Calculated properties

| Formula | Symmetry | System | Theory | Remark | Formation energy with Fermi level in mid gap [eV] | Most stable charge with Fermi level in mid gap [e] |
|---|---|---|---|---|---|---|
| PZT 50/50 (Pb2ZrTiO6) | R3m | aluminum interstitial defect (Al_i), Δμ_i = 0 for all elements, relative to the elemental phases | rev-vdW-DF2 with HSE06 band edges | a lower state may be missing; not checked against measurements | -2.02 | 3 |